Simulation summary

At the B2GP-PLYP-D3(BJ)//ωB97X-D3(BJ) level, the polar dissociation of an isolated CFBrI molecule to CFBr⁺ and I⁻ by electron impact (remark: not checked against measurements) shows a minimum energy thermochemically required for the reaction at 0 K of 8.16 eV. According to PBE0-D3(BJ)//ωB97X-D3(BJ), the gas-phase dissociative electron attachment e⁻ + WF3Cl2 → WF2Cl2 + F⁻ (remark: not checked against measurements) has a minimum energy thermochemically required for the reaction at 0 K of 1.51 eV. According to r2SCAN-D4//ωB97X-D3(BJ), the gas-phase dissociative electron attachment e⁻ + CuCl(SMe2) → Cu(SMe2) + Cl⁻ (remark: not checked against measurements) has a minimum energy thermochemically required for the reaction at 0 K of 1.46 eV. According to PBE0-D3(BJ)//ωB97X-D3(BJ), the dissociation of an isolated IrH2Cl2 molecule into IrH2Cl and Cl⁻ upon capture of a free electron (remark: not checked against measurements) has a minimum energy thermochemically required for the reaction at 0 K of 0.00 eV. At the PBE0-D3(BJ)//ωB97X-D3(BJ) level, formation of rearranged O2CH⁺ from Li(O2CH) by electron impact in the gas phase (other products: Li + 2e⁻) (remark: not checked against measurements) shows a minimum energy thermochemically required for the reaction at 0 K of 12.70 eV. According to PBE0-D3(BJ)//ωB97X-D3(BJ), the gas-phase dissociative ionization e⁻ + GeMe3(OH) → GeMe2(OH) + CH3⁺ + 2 e⁻ (remark: not checked against measurements) has a minimum energy thermochemically required for the reaction at 0 K of 13.30 eV. At the ωB97M-V//ωB97X-D3(BJ) level, the gas-phase dissociative ionization e⁻ + Hf(tBu)(OMe)3 → Hf(tBu)(OMe)2 + OCH3⁺ (rearranged) + 2 e⁻ (remark: not checked against measurements) shows a minimum energy thermochemically required for the reaction at 0 K of 12.56 eV. According to PBE0-D3(BJ)//ωB97X-D3(BJ), the gas-phase dissociative electron attachment e⁻ + LaCl2(OMe) → LaCl(OMe)⁻ + Cl (remark: not checked against measurements) has a minimum energy thermochemically required for the reaction at 0 K of 4.41 eV. At the B2GP-PLYP-D3(BJ)//ωB97X-D3(BJ) level, the dissociation of an isolated SiOI2 molecule into SiI2 and O⁻ upon capture of a free electron (remark: not checked against measurements) shows a minimum energy thermochemically required for the reaction at 0 K of 4.14 eV. At the B2GP-PLYP-D3(BJ)//ωB97X-D3(BJ) level, dissociative ionization of gaseous GaO2 into GaO + O⁺ + 2 e⁻ by electron impact (remark: not checked against measurements) shows a minimum energy thermochemically required for the reaction at 0 K of 16.83 eV. According to r2SCAN-D4//ωB97X-D3(BJ), the gas-phase dissociative electron attachment e⁻ + AsHF2 → AsF2 + H⁻ (remark: not checked against measurements) has a minimum energy thermochemically required for the reaction at 0 K of 2.09 eV. According to PBE0-D3(BJ)//ωB97X-D3(BJ), the polar dissociation of an isolated SeOF4 molecule to SeF4⁺ and O⁻ by electron impact (remark: not checked against measurements) has a minimum energy thermochemically required for the reaction at 0 K of 12.67 eV. At the ωB97M-V//ωB97X-D3(BJ) level, the gas-phase dissociative electron attachment e⁻ + SeH(OiPr) → Se(OiPr) + H⁻ (remark: not checked against measurements) shows a minimum energy thermochemically required for the reaction at 0 K of 2.13 eV. According to CCSD(T)//ωB97X-D3(BJ), the gas-phase dissociative ionization e⁻ + TeF4 → TeF3⁺ + F + 2 e⁻ (remark: not checked against measurements) has a minimum energy thermochemically required for the reaction at 0 K of 12.83 eV. At the B2GP-PLYP-D3(BJ)//ωB97X-D3(BJ) level, the formation of the CO⁺/CoI⁻ ion pair in electron collisions with free CoI(CO) molecules (remark: not checked against measurements; a ground state's spin is unsure) shows a minimum energy thermochemically required for the reaction at 0 K of 14.94 eV. At the ωB97M-V//ωB97X-D3(BJ) level, dissociative ionization of gaseous ZrO(OH) into Zr(OH) + O⁺ + 2 e⁻ by electron impact (remark: not checked against measurements) shows a minimum energy thermochemically required for the reaction at 0 K of 21.31 eV.